Calculated properties

formula	functional	result
In<sub>x</sub>Ga<sub>1−x</sub>As (x = 0.5)/aluminum arsenide on In<sub>0.25</sub>Ga<sub>0.75</sub>As(001)	HSE06+SOC	band offset CBM(second layer) − CBM(first layer) 0.516 eV; band offset VBM(first layer) − VBM(second layer) 0.595 eV; calculated band gap E<sub>g</sub> of the first layer 0.731 eV; calculated band gap E<sub>g</sub> of the second layer 1.84 eV
cubic sodium fluoride (100)/rhombohedral AgScO<sub>2</sub>(01-12) interface	r²SCAN+rVV10	work of interfacial separation 0.899 J m-2; closest atomic contact across the interface 2.20 Å; interface dipole (ID) -1.85 eV
Fm-3m BaF2(110) on P42/ncm AuBr(001)	r²SCAN+rVV10 with HSE06 band edges	band offset VBM(film) − VBM(substrate) -2.73 eV; band offset CBM(film) − CBM(substrate) 3.60 eV
tetragonal lithium hydroxide (001)/tetragonal BST50(110) [perovskite (100)] interface	r²SCAN+rVV10 with HSE06 band edges	band offset VBM(film) − VBM(substrate) -1.09 eV; band offset CBM(film) − CBM(substrate) 1.79 eV